First-principles data

Crystal; Symmetry; Case; Functional; Remark; Result
CaF2; Fm-3m; interstitial Ru; DD-RSH-CAM; -; "distance from the Ru atom to its nearest neighbour, F (charge -2) 2.15 Å; distance from the Ru atom to its nearest neighbour, Ca (charge -3) 2.32 Å; distance from the Ru atom to its nearest neighbour, Ca (charge -4) 2.47 Å"
rhombohedral AlF3; -; Ru in an interstitial position (Ru_i); r2SCAN meta-GGA; the guest may have taken a host atom's site; "distance from the Ru atom to its nearest neighbour, F (charge +4) 1.88 Å; distance from the Ru atom to its nearest neighbour, F (charge +3) 1.95 Å"